First-principles data

1. GaAlSe<sub>3</sub> in Cmc2<sub>1</sub>, +2% [001] uniaxial strain, lateral dimensions fixed: PET-OMat-S+D3(BJ) (machine-learned potential) E(ε) − E(0) 3.206 meV/atom, uniaxial stress (+ tensile, − compressive) 2.151 GPa
2. WMo<sub>2</sub>S<sub>2</sub>Te<sub>4</sub> in P3m1, uniaxial strain ε = +1% along [11-20]: rev-vdW-DF2 E(ε) − E(0) 0.978 meV/atom, uniaxial stress (+ tensile, − compressive) 1.390 GPa
3. Fe<sub>4</sub>PtPd in F-43m, uniaxial strain ε = -1% along [001]: EAM (force field) E(ε) − E(0) 0.743 meV/atom, uniaxial stress (+ tensile, − compressive) -1.884 GPa
4. wurtzite InSb in P63mc, +2.4% uniaxial strain along [0001]: PBEsol E(ε) − E(0) 4.599 meV/atom, uniaxial stress (+ tensile, − compressive) 1.774 GPa
5. rutile-type ruthenium dioxide, +2.25% shear deformation between [100] and [001]: GFN1-xTB (tight binding) E(ε) − E(0) 1.227 meV/atom, shear stress 1.642 GPa
6. AsTe in Fm-3m, uniaxial strain ε = +1% along [001]: MACE-MPA-0 (machine-learned potential) E(ε) − E(0) 1.067 meV/atom, uniaxial stress (+ tensile, − compressive) 1.298 GPa
7. V<sub>8</sub>Ga<sub>4</sub>BC<sub>3</sub> in R3m, +0.8% isotropic strain within the (0001) plane: PET-MAD-S 1.6 (machine-learned potential) E(ε) − E(0) 1.303 meV/atom, average in-plane stress (tensile positive) 2.113 GPa
8. Li<sub>2</sub>HCl in R-3m, +3% (0001) biaxial strain, out-of-plane dimension fixed: PET-OMat-S (machine-learned potential) E(ε) − E(0) 5.893 meV/atom, average in-plane stress (tensile positive) 2.296 GPa
9. Co3Ag4Cu in P2/m, +1.5% biaxial strain in the (001) plane, other dimensions held: PET-OMat-S (machine-learned potential) E(ε) − E(0) 5.161 meV/atom, average in-plane stress (tensile positive) 3.596 GPa
10. ScAgV<sub>2</sub>O<sub>7</sub> in C2, -2.4% [100] uniaxial strain, lateral dimensions fixed: PBEsol E(ε) − E(0) 3.944 meV/atom, uniaxial stress (+ tensile, − compressive) -3.445 GPa
11. HgGeSe in Pmn21, +2.4% biaxial strain in the (001) plane: LDA (remark: doubtful) E(ε) − E(0) 6.815 meV/atom
12. V<sub>5</sub>Cr<sub>3</sub> in P4/mmm, uniaxial strain ε = -1% along [110]: PET-OMat-S (machine-learned potential) E(ε) − E(0) 0.149 meV/atom, uniaxial stress (+ tensile, − compressive) -0.411 GPa
13. ZnHg<sub>4</sub>Se<sub>2</sub>Te<sub>3</sub> in I-4m2, +0.5% isotropic strain within the (001) plane: MACE-MPA-0 (machine-learned potential) E(ε) − E(0) 0.202 meV/atom, average in-plane stress (tensile positive) 0.195 GPa
14. TiTa<sub>2</sub>Ge<sub>6</sub> in C222, uniaxial strain ε = +0.8% along [001]: PBEsol (remark: doubtful) E(ε) − E(0) 0.953 meV/atom
15. NbNi<sub>2</sub>Al<sub>8</sub> in Immm, +3% isotropic strain within the (100) plane: r2SCAN+rVV10 E(ε) − E(0) 15.58 meV/atom, average in-plane stress (tensile positive) 5.506 GPa
16. platinum(II) sulfide in P4<sub>2</sub>/m, +2% (100) biaxial strain, out-of-plane dimension fixed: PET-OMAD-S (machine-learned potential) E(ε) − E(0) 14.08 meV/atom, average in-plane stress (tensile positive) 6.349 GPa
17. β-BBO, uniaxial strain ε = -1% along [0001]: r²SCAN E(ε) − E(0) 0.211 meV/atom, uniaxial stress (+ tensile, − compressive) -0.499 GPa
18. rhombohedral barium bismuthate in R-3, uniaxial strain ε = -3% along [0001]: r²SCAN E(ε) − E(0) 6.698 meV/atom, uniaxial stress (+ tensile, − compressive) -4.135 GPa
19. UPt<sub>2</sub>Sn in P6<sub>3</sub>/mmc, +2.4% (0001) biaxial strain, out-of-plane dimension fixed: PET-OMat-S (machine-learned potential) (remark: doubtful: it relaxed to a cell whose proportions differ from the given one's by over 8%) E(ε) − E(0) 20.18 meV/atom, average in-plane stress (tensile positive) 5.368 GPa
20. K<sub>4</sub>Au<sub>2</sub>PBi in Amm2, uniaxial strain ε = -1% along [100]: PBEsol E(ε) − E(0) 0.109 meV/atom, uniaxial stress (+ tensile, − compressive) -0.099 GPa
21. Mn<sub>2</sub>FeCoC<sub>4</sub> in I-4, uniaxial strain ε = -2.4% along [001]: HSE06 (remark: doubtful) E(ε) − E(0) 1.937 meV/atom, uniaxial stress (+ tensile, − compressive) -2.546 GPa
22. dihafnium sulfide in P6<sub>3</sub>/mmc, uniaxial strain ε = -1.6% along [1-100]: r²SCAN E(ε) − E(0) 2.655 meV/atom, uniaxial stress (+ tensile, − compressive) -2.705 GPa
23. TaRhCo2 in P4/mmm, -1% biaxial strain in the (100) plane: PET-OMat-S (machine-learned potential) E(ε) − E(0) 2.946 meV/atom, average in-plane stress (tensile positive) -3.687 GPa
24. alpha-nitrogen in Pa-3, uniaxial strain ε = -3.6% along [110]: PET-OMat-S+D3(BJ) (machine-learned potential) E(ε) − E(0) 0.570 meV/atom, uniaxial stress (+ tensile, − compressive) -0.239 GPa